compound	symmetry	functional	result
C20H12ClO2PS	P-1, No. 2	r2SCAN+rVV10 shifted to the HSE06 gap	index of refraction at 10° to the a-axis for a wavelength of 589 nm 1.80; RI at 589 nm (close to the ab-plane normal) 1.97; n (λ = 589 nm, E at 24° to b) 2.34
Bi4PdNi2	C2/m, No. 12	r2SCAN	Vzz at the Ni nucleus -1.23 ×10²¹ V/m²; electric field gradient asymmetry η at the nickel nucleus 0.44; size of the Ni NMR quadrupolar coupling CQ 4.84 MHz; highest zero-field quadrupole resonance frequency of the Ni nuclei 2.49 MHz; Vzz at the Pd nucleus -5.59 ×10²¹ V/m²; electric field gradient asymmetry η at the palladium nucleus 0.09
Tl2HgTcCl8	P-1	r2SCAN+rVV10	CBM effective mass 18.00 mₑ
C18H15Cl3PSb	P-1, No. 2	r2SCAN+rVV10	CBM effective mass 4.50 mₑ
AgCr2S4	Fd-3m	HSE06	computed Eg 0.0 eV
RhNiCa2O6	C2/m, No. 12	r2SCAN+U	n(Ni 3d) per atom summed over filled states 8.1; DOS-weighted average of E − E_VBM over occupied Ni 3d states -2.84 eV; n(Rh 4d) per atom summed over filled states 6.5; DOS-weighted average of E − E_VBM over occupied Rh 4d states -4.88 eV; n(O 2p) per atom summed over filled states 5.0; DOS-weighted average of E − E_VBM over occupied O 2p states -2.54 eV
CrTl3F6	P2_1/c, No. 14	r2SCAN+U	enthalpy of formation -2.4 eV per atom
InTi2ZrN	P4/mmm, No. 123	r2SCAN	average partial charge on zirconium by Bader partitioning 1.28 e; average partial charge on titanium by Bader partitioning 1.13 e; average partial charge on indium by Bader partitioning -1.49 e; average partial charge on nitrogen by Bader partitioning -2.05 e